Computed values

As4GaIn5Sb2 in P3m1, germanium atom occupying an arsenic lattice site (site 1 of 4), 1 in 12 by DFT (r2SCAN) → substitution energy 1.21 eV
HgMgTe4Zn2 in P3m1, (11-20) face, 6.6 Å film by DFT (r2SCAN) → electron affinity 3.47 eV
Pd5Se2 in C2/c, (001) face, 10.9 Å film by r2SCAN+SOC → work function 5.03 eV
rock-salt YTe in Fm-3m by DFT (r2SCAN) → density of states within about 0.4 eV of the Fermi level 0.540 states/eV per atom, shear modulus (Hill average) 24.54 GPa, Young's modulus (Hill average) 65.51 GPa, elastic constant C11 158.1 GPa, elastic constant C12 20.12 GPa, elastic constant C44 10.14 GPa
AgNi5Se8 in I-4m2, neutral Ag-on-Ni antisite (6-fold site), 28-atom cell, from the pure elements by hybrid DFT (HSE06) (remark: doubtful: it includes the strain energy of another functional's geometry) → formation energy 1.85 eV
Ga5InP6 in P-4m2, neutral indium on the phosphorus site (site 1 of 3), 24-atom cell by GAM (remark: doubtful) → net spin moment of the cell 0.211 μB, largest spin moment on one atom 0.041 μB
As2GaIn3P2 in Fmm2, neutral phosphorus vacancy, 32-atom cell by hybrid DFT (HSE06) → theoretical widest gap near the Fermi level 0.690 eV, theoretical gap between filled and empty levels 0.000 eV
Al3As4In4Sb3 in Imm2, neutral arsenic vacancy (site 3 of 4), 28-atom cell by M05 (remark: doubtful: a missing or small moment may come from starting with too little spin, or none) → theoretical widest gap near the Fermi level 0.270 eV, theoretical gap between filled and empty levels 0.000 eV, net spin moment of the cell 0.000 μB, largest spin moment on one atom 0.000 μB
Ca2Pt4Sn3Zn in C222, indium atom occupying a tin lattice site (4-fold site), 1 in 9 by DFT (LDA) → density of states within about 0.4 eV of the Fermi level 0.494 states/eV per atom
IrBi3O7 in Cmcm, Se substituting for Bi (4-fold site), 1 in 12 by DFT (r2SCAN) (remark: doubtful: the cell's symmetry or starting geometry may have kept it from a lower structure) → density of states within about 0.4 eV of the Fermi level 0.352 states/eV per atom
Br6CrCs2Li in P-3m1, (10-10) face, 12.9 Å film by DFT (r2SCAN) → mean distance to the nearest neighbour 2.769 Å, distance between the film's outermost nuclei 10.66 Å, shortest distance between two atoms 2.515 Å
AlGaN2Ti4 in P-6m2, (11-20) face, 4.5 Å film by hybrid DFT (HSE06) → theoretical band gap 0.00 eV
AgCu2GaS4 in Pmn21 by DFT (PBEsol) → density of states within about 0.4 eV of the Fermi level 0.631 states/eV per atom
AsIn3P2 in Cc, (010) face, 12.6 Å film by hybrid DFT (HSE06) → ionization energy 5.48 eV
Cd2SnS2Se in P3m1 by DFT (PBEsol) → lowest optical phonon at the zone centre (negative if imaginary) 67.53 cm⁻¹
AgIn2Ni2 in P3m1, (11-20) face, 6.4 Å film by DFT (r2SCAN) → mean distance to the nearest neighbour 2.559 Å, distance between the film's outermost nuclei 4.530 Å, shortest distance between two atoms 2.472 Å